DFT results

DFT-r2SCAN predicts that Rb2SeCl4IBr (I4mm, No. 107) (sheared by +2.25% between the [100] and [001] axes) has an E_strain of 0.352 meV atom⁻¹ and a shearing stress of 0.180 GPa.
SevenNet-l3i5 (machine-learned potential) predicts that PtS (platinum monosulfide) (P42/m, No. 84) ((001)-plane biaxial strain: -0.75%) has an E_strain of 1.041 meV atom⁻¹ and a mean in-plane stress σ∥ (positive = tensile) of -1.302 GPa.
DFT-PBEsol gives Cd3Zn3SeTe5 (P3m1, No. 156) (+3% strain applied along the [0001] axis) an E_strain of 5.973 meV atom⁻¹ and an applied uniaxial stress (σ > 0 for tension) of 2.153 GPa.
rigid-ion Morse (force field) predicts that tialite (aluminium titanate) (-2.4% strain applied along the [010] axis) has an E_strain of 4.387 meV atom⁻¹ and an applied uniaxial stress (σ > 0 for tension) of -5.841 GPa.
PET-MAD-S 1.6 (machine-learned potential) predicts that Mg4CuGa (I422) (+3% biaxial strain in the (100) plane) has an E_strain of 6.931 meV atom⁻¹ and a mean in-plane stress σ∥ (positive = tensile) of 1.843 GPa.
DFT-PBEsol predicts that La3CuSnSe7 (P63) (+2.4% biaxial strain in the (0001) plane, other dimensions held) has an E_strain of 10.99 meV atom⁻¹ and a mean in-plane stress σ∥ (positive = tensile) of 2.741 GPa.
PET-MAD-S 1.6 (machine-learned potential) gives stannite-type Cu2HgSnTe4 (+2.25% biaxial (001) strain at constant perpendicular cell length) an E_strain of 9.346 meV atom⁻¹ and a mean in-plane stress σ∥ (positive = tensile) of 2.093 GPa.
DFT-PBEsol predicts that Ca2V2O7 (P-1) (+3% uniaxial strain along [010]) has an E_strain of 4.022 meV atom⁻¹ and an applied uniaxial stress (σ > 0 for tension) of 3.294 GPa.
SevenNet-0 (machine-learned potential) predicts that PbGe2Te3 (Cm, No. 8) (+2% biaxial (001) strain at constant perpendicular cell length) (remark: doubtful: it relaxed to a cell whose proportions differ from the given one's by over 8%) has an E_strain of 8.609 meV atom⁻¹ and a mean in-plane stress σ∥ (positive = tensile) of 1.054 GPa.
DFT-r2SCAN gives sphalerite zinc(II) selenide ((110)-plane biaxial strain: -2%) an E_strain of 7.306 meV atom⁻¹ and a mean in-plane stress σ∥ (positive = tensile) of -2.536 GPa.
DFT-r2SCAN predicts that AlBN2 (R3m, No. 160) (+0.8% strain applied along the [0001] axis) has an E_strain of 1.027 meV atom⁻¹ and an applied uniaxial stress (σ > 0 for tension) of 5.312 GPa.
DFT (LDA) gives ordered Mg0.5Zn0.5O (R3m, No. 160) (+3.6% biaxial (10-10) strain at constant perpendicular cell length) an E_strain of 28.10 meV atom⁻¹ and a mean in-plane stress σ∥ (positive = tensile) of 10.07 GPa.